[r²SCAN] V5Ga4 in I4/mmm: vanadium 3d occupation number per atom = 4.0, normalized first moment of the occupied V 3d projected density of states about EF = -1.61 eV, gallium 4s occupation number per atom = 1.1, normalized first moment of the occupied Ga 4s projected density of states about EF = -7.13 eV, gallium 4p occupation number per atom = 2.4, normalized first moment of the occupied Ga 4p projected density of states about EF = -3.78 eV
[r2SCAN+rVV10] Am2AtBr3 in No. 186: americium 6d occupation number per atom = 1.3, americium 5f occupation number per atom = 7.0, centroid of the occupied Am 5f PDOS (E_VBM = 0) = -0.39 eV, astatine 6p occupation number per atom = 5.1, centroid of the occupied At 6p PDOS (E_VBM = 0) = -3.41 eV, bromine 4p occupation number per atom = 5.3